DFT results

Within r2SCAN+rVV10, a surface Ge atom (bonded to H, Si and Ge, and to C of the adsorbate; 0.1 Å above the adsorbate-free surface's top heavy atom) beside intact adsorbed CH2 on Si0.5Ge0.5(100)-(2×1) with the dangling bond of every dimer atom saturated by one H (adsorbed at a surface density of 0.82 × 10¹⁴ per cm²) (remark: one random arrangement of the alloy; partly dissociated, with a bond stretched by over 18%; at best metastable, as a reacted form is lower; a bond of the surface opens) is found to have a bond distance R(Ge–H) of 1.54 Å, a bond distance R(Ge–Si) of 2.40 Å, a bonded Ge–Ge distance of 2.44 Å and a Ge–C bond length to the adsorbate of 1.99 Å.